Computed values

With MS-PBEl, we obtain for a (110)-oriented surface of Ca2LaY [P4mm] (10.5 Å film) (remark: doubtful: it includes the strain energy of another functional's geometry) a surface formation energy of 0.62 J/m^2.
Calculations on RbVCl6 [C2/m] with DFT-r2SCAN yield a ΔE_f of -1.46 eV/atom.
Calculations on a neutral Sb interstitial in In7As2Sb5 [P1] (42-atom cell, from the pure elements) with DFT-r2SCAN yield a ΔE_f of 2.56 eV.
With DFT-PBEsol, we obtain for a film, in (100) orientation, of CaZn2GaAl (about 10 Å thick ({100} on the underlying tetragonal axes), with In for the outermost Al) a nearest-neighbor distance averaged over all atoms of 2.642 Å, a height difference Δz between the highest and lowest atoms of 8.886 Å and a shortest interatomic distance between a substituted site and the remainder of the film of 2.712 Å.
With DFT-PBEsol, we obtain for In_Al in Ti2MoAlC2 [P63mc] (1 in 8) an energy of substitution of 0.41 eV.
With DFT-HSE06, we obtain for a (110)-oriented surface of Nb5Te4 [I4/m] (7.3 Å film) a calculated energy gap of 0.00 eV.
Calculations on Pb_Sn (site 6 of 8) in Au5Cu3Sn8 [P3m1] (1 in 24) with DFT-r2SCAN yield a lattice parameter a of 4.291 Å, a c-axis lattice parameter of 21.43 Å, a mean dopant–neighbour distance over the 6 closest atoms of 2.873 Å and a relative change in volume per atom of 0.403 %.
Calculations on Ag2CdSiTe4 [Fmm2] with DFT-HSE06 yield an average volume per atom of 31.7 A^3/atom.